formula, symmetry, case, theory, remark, result
cubic CaLa₂O₄, "Fd3̄m, cubic", -, DFT (r2SCAN), -, directional harmonic mean hole mass ⟨1/mh*⟩⁻¹ 2.369 m_e; polycrystalline shear modulus in the Voigt-Reuss-Hill approximation 36.60 GPa; modulus of elasticity (Hill average) 97.47 GPa; C11 137.4 GPa; C12 75.90 GPa
rhombohedral Cd₇Se₅Te₂, "R3m, rhombohedral", -, DFT (r2SCAN), -, directional harmonic mean hole mass ⟨1/mh*⟩⁻¹ 0.320 m_e
tetragonal Cl₅NiTl₂, "I4mm, tetragonal", -, HISS, doubtful, directional harmonic mean hole mass ⟨1/mh*⟩⁻¹ 1.124 m_e
orthorhombic Na₂Ni₃O₄, "Immm, orthorhombic", -, DFT (r2SCAN), -, directional harmonic mean hole mass ⟨1/mh*⟩⁻¹ 1.104 m_e
t-HfO₂, -, uniaxially strained by +1.6% along [110], WC, doubtful, directional harmonic mean hole mass ⟨1/mh*⟩⁻¹ 1.531 m_e
monoclinic C₅H₅ClIN, "P2₁/m, monoclinic", -2.25% axial strain along [001] at fixed cross-section, r2SCAN+D4, -, directional harmonic mean hole mass ⟨1/mh*⟩⁻¹ 3.194 m_e
triclinic C₈H₅ClN₄, "P1̄, triclinic", (001)-plane biaxial strain: -0.5%, rVV10, -, "directional harmonic mean hole mass ⟨1/mh*⟩⁻¹ 1.995 m_e; energy relative to the unstrained structure 0.069 meV/atom; average in-plane normal stress (+ tensile, − compressive) -0.156 GPa"
rhombohedral Be₂Hg₂MgTe₅, "R3m, rhombohedral", pressure: 3 GPa, DFT (r2SCAN), -, directional harmonic mean hole mass ⟨1/mh*⟩⁻¹ 0.327 m_e
monoclinic Ag₂BaGeS₃Se, "P2₁, monoclinic", -, DFT (r2SCAN), -, directional harmonic mean hole mass ⟨1/mh*⟩⁻¹ 0.455 m_e
orthorhombic ClGaS, "Amm2, orthorhombic", "(001)-plane biaxial strain: +1.5%, cell clamped out of plane", r2SCAN+D4, -, "directional harmonic mean hole mass ⟨1/mh*⟩⁻¹ 1.765 m_e; energy relative to the unstrained structure 2.351 meV/atom; average in-plane normal stress (+ tensile, − compressive) 1.136 GPa"
C18H10F2N2, P21/c, -, HSE06+D3, doubtful, directional harmonic mean hole mass ⟨1/mh*⟩⁻¹ 6.225 m_e
monoclinic HfMg₂N₄Zr, "P2/m, monoclinic", -, rev-vdW-DF2, -, directional harmonic mean hole mass ⟨1/mh*⟩⁻¹ 0.496 m_e